Crystal & Space group & System & Functional & Remark & Result & experiment \\
\hline
HfZr₂MoC₄ & No. 8 & - & PET-OMAD-S (machine-learned potential) & - & bulk modulus 242 GPa & - \\
MoSi2-type Hf₂Cu & - & with -0.8% equibiaxial strain applied parallel to (001) & GGA-PBEsol & - & density of states within about 0.4 eV of the Fermi level 0.579 states/eV per atom & - \\
GeSi₂N₄ & No. 160 & C on the N site (site 4 of 4), substitution level 1/16 & r2SCANh & doubtful: the moment doesn't fit the electron count, so bands are partly filled on this k-mesh & calculated widest gap near the Fermi level 2.058 eV; calculated gap between filled and empty levels 0.000 eV; net spin moment of the cell 0.778 μB; largest spin moment on one atom 0.284 μB & - \\
zinc sulphide (ZnS) & No. 156 & As on the S site, substitution level 1/18 & GGA-PBE & doubtful: the moment doesn't fit the electron count, so bands are partly filled on this k-mesh & calculated widest gap near the Fermi level 1.617 eV; calculated gap between filled and empty levels 0.000 eV & undoped ZnS (phase not stated): band gap 3.8 eV (direct) \\
Fe3Co & R-3m & Ni substituting for Co, 12.5% Ni & GGA-PBEsol & - & density of states within about 0.4 eV of the Fermi level 0.855 states/eV per atom; spin polarisation near the Fermi level -12.32 %; net spin moment of the cell 71.04 μB; largest spin moment on one atom 2.416 μB & - \\
Ba₂ZrSnO₆ & No. 123 & Bi on the Zr site, substitution level 1/4 & GGA-PBEsol & - & calculated gap between filled and empty levels 0.000 eV & - \\
rutile magnesium fluoride & No. 136 & neutral vacant Mg site, 24-atom host supercell & GGA-PBE & - & mean outward shift of the defect site's first shell of neighbours 0.167 Å; largest shift of a host atom 0.196 Å & - \\
MgCd3Zn2S6 & C2 & - & r²SCAN & doubtful: it includes the strain energy of another functional's geometry & energy of mixing from Cd2ZnS3 and Mg2ZnS3 in the I-4m2 structure -0.016 meV/atom & - \\
4H-cadmium iodide & - & nanosheet, 1L nanosheet & PET-OMat-S+D3(BJ) (machine-learned potential) & - & cleavage energy 0.21 J/m2 & - \\
CsCl-type ScAg & - & neutral vacant Ag site, Sc-rich environment, 32 atoms per supercell & GGA-PBE & doubtful: it includes the strain energy of another functional's geometry & formation energy 0.87 eV & - \\
Mn₃Al & No. 225 & - & DFT-LDA & not the ground state; doubtful: it includes the strain energy of another functional's geometry & formation energy -0.04 eV/atom & - \\
Sc₂Al₂SiO₈ & No. 12 & - & SevenNet-0 (machine-learned potential) & - & bulk modulus 157 GPa & - \\
ZrSn₃O₈ & No. 71 & In on the Sn site (site 2 of 2), substitution level 1/6 & r²SCAN & - & lattice constant a 6.481 Å; lattice constant b 6.816 Å; lattice constant c 6.819 Å; mean distance from the doped site to its 6 nearest neighbours 2.153 Å; change in volume per atom 1.493 % & - \\
GeSi₃ & No. 160 & neutral vacant Si site (next to 3 Ge and 1 Si), +1% biaxial strain in the (0001) plane (cubic {111}), 52-atom supercell & GGA-PBEsol & - & mean outward shift of the defect site's first shell of neighbours -0.307 Å; largest shift of a host atom 0.331 Å & - \\
aluminum arsenide (AlAs) & - & (110) facet, d_slab = 8.0 Å & HSE06@PBE & - & ionization energy 5.78 eV & AlAs (F-43m): ionisation energy 6 eV \\
Cd2Al5 & I4/mmm & - & GGA-PBEsol & - & formation energy 0.08 eV/atom & - \\